DFT results

mBEEF predicts that tetragonal Pb4GeTe5 (I4, no. 79) has a computed direct gap Eg,dir of 1.090 eV. DFT (PBEsol) predicts that cubic Co3Ga (Pm-3m, no. 221) (-2% isotropic strain within the (001) plane) has a magnetization M of 0.97 μB/atom. r2SCAN meta-GGA gives Ga7N5P2 (I-4m2) (+1% uniaxial strain along [001]) a volume per atom of 13.7 Å^3/atom. HSE06 hybrid DFT gives triclinic MgPb3TeS2Se (P1, no. 1) a computed band gap Eg of 1.13 eV. r2SCAN meta-GGA predicts that Sn2ZrPbO6 (P4mm) (at 2.5 GPa) (remark: doubtful) has a directionally averaged hole effective mass (harmonic mean) of 0.764 m_0. Stillinger-Weber (force field) gives Cd3Zn2Se3Te2 (Cm) a volume per atom of 27.9 Å^3/atom. MACE-MPA-0 (machine-learned potential) gives Ta8Ru3Zn (P4/mmm) (on the lattice of Zr8Ru3Zn) a K0 of 19 GPa. r2SCAN meta-GGA gives orthorhombic NiPdSi2O8 (Imm2, no. 44) a volume per atom of 8.7 Å^3/atom.